Task: estimate the r²SCAN result for hexagonal Mg2CoSn (P6_3/mmc).
Answer: formation energy per atom -0.05 eV atom⁻¹

Q: What does OFR2 give for WCuAl (Imma) (remark: doubtful: it includes the strain energy of another functional's geometry)?
A: The formation energy per atom is -0.11 eV atom⁻¹.

Q: What does mBEEF give for rhombohedral Pb2AlTaO6 (R-3) (remark: doubtful: it includes the strain energy of another functional's geometry)?
A: The formation energy per atom is -2.40 eV atom⁻¹.

Q: What does rev-vdW-DF2 give for orthorhombic TeS2 (P2_12_12_1)?
A: The formation energy per atom is 0.07 eV atom⁻¹.

Task: estimate the PET-OMAD-S (machine-learned potential) result for hexagonal AgZrPd2 (P6_3/mmc).
Answer: formation energy per atom -0.43 eV atom⁻¹

Task: estimate the GGA-PBEsol result for V3MoC4 (Imma).
Answer: formation energy per atom -0.38 eV atom⁻¹

Task: estimate the PET-OMAD-S (machine-learned potential) result for orthorhombic In5Al3PSb7 (Pmm2).
Answer: formation energy per atom -0.09 eV atom⁻¹

Q: What does BEEF-vdW give for AgBi2Sb (Pmmm)?
A: The formation energy per atom is 0.16 eV atom⁻¹.

Task: estimate the vdW-DF3-opt1 result for orthorhombic ZrSc2Pt3Zn3 (Amm2) (remark: doubtful: it includes the strain energy of another functional's geometry).
Answer: formation energy per atom -0.90 eV atom⁻¹

Task: estimate the PET-OMat-S (machine-learned potential) result for Li2SnGeSe4 (I-42m).
Answer: formation energy per atom -0.68 eV atom⁻¹

Task: estimate the r²SCAN result for Sc4TiMnNi6 (P-3m1).
Answer: formation energy per atom -0.43 eV atom⁻¹

Task: estimate the revTPSS result for orthorhombic KTlCdSnSe4 (I222).
Answer: formation energy per atom -0.69 eV atom⁻¹

Task: estimate the r2SCAN+D3(BJ) result for Zr2PtS6 (P-3m1).
Answer: formation energy per atom -1.41 eV atom⁻¹

Task: estimate the LDA result for CaRu2BPb2 (P4/mmm) (remark: doubtful: it includes the strain energy of another functional's geometry).
Answer: formation energy per atom -0.07 eV atom⁻¹

Task: estimate the HSE result for orthorhombic CaPb2Te3 (Immm) (remark: doubtful: it includes the strain energy of another functional's geometry).
Answer: formation energy per atom -0.92 eV atom⁻¹

Q: What does N12 give for IrIn6O12 (R-3)?
A: The formation energy per atom is -1.32 eV atom⁻¹.

Task: estimate the GGA-PBEsol result for cubic Sc3TiO (Pm-3m) (remark: not the ground state).
Answer: formation energy per atom -1.15 eV atom⁻¹

Task: estimate the HSE result for tetragonal CdGeAs2 (P-4m2) (remark: doubtful: it includes the strain energy of another functional's geometry).
Answer: formation energy per atom -0.08 eV atom⁻¹
Experiment gives CdGeAs2 (I-42d) a formation enthalpy of -64.8 kJ/mol.

Task: estimate the r2SCAN+rVV10 result for W2Pt2Se5Te3 (P3m1).
Answer: formation energy per atom -0.20 eV atom⁻¹

Q: What does HSE give for monoclinic La3Hg2Sn4 (C2/m)?
A: The formation energy per atom is -0.73 eV atom⁻¹.

Task: estimate the rSCAN result for tetragonal MgAg2SnS4 (P-42m) (remark: doubtful: it includes the strain energy of another functional's geometry).
Answer: formation energy per atom -0.67 eV atom⁻¹

Task: estimate the LAK result for rhombohedral SrTl2Se2O8 (R-3m) (remark: doubtful: it includes the strain energy of another functional's geometry).
Answer: formation energy per atom -1.46 eV atom⁻¹

Task: estimate the r2SCAN+rVV10 result for trigonal Zr2HfSn2Se10 (P3m1).
Answer: formation energy per atom -1.12 eV atom⁻¹

Task: estimate the rev-vdW-DF2 result for Sn2TeO6 (P-31m).
Answer: formation energy per atom -1.34 eV atom⁻¹

Task: estimate the r²SCAN result for rhombohedral NaYSSe (R3m).
Answer: formation energy per atom -2.08 eV atom⁻¹

Q: What does LDA give for cubic TaS2 (Pa-3)?
A: The formation energy per atom is -0.98 eV atom⁻¹.
As measured, TaS2 (hexagonal) has a formation enthalpy of -354 kJ/mol (298 K).

Q: What does GGA-PBEsol give for trigonal Cd3Be5S4Se4 (P3m1)?
A: The formation energy per atom is -0.68 eV atom⁻¹.

Q: What does MS1 give for monoclinic La2Si2O7 (C2/m)?
A: The formation energy per atom is -3.32 eV atom⁻¹.

Q: What does SevenNet-l3i5 (machine-learned potential) give for rhombohedral Cd3Be2Te5 (R3m)?
A: The formation energy per atom is -0.36 eV atom⁻¹.

Q: What does GGA-PBEsol give for tetragonal RuCo4 (I4/m)?
A: The formation energy per atom is 0.11 eV atom⁻¹.

Task: estimate the GGA-PBEsol result for trigonal TaWCN (P3m1).
Answer: formation energy per atom -0.44 eV atom⁻¹

Q: What does SevenNet-l3i5 (machine-learned potential) give for monoclinic ZrNb2WC4 (C2/m)?
A: The formation energy per atom is -0.44 eV atom⁻¹.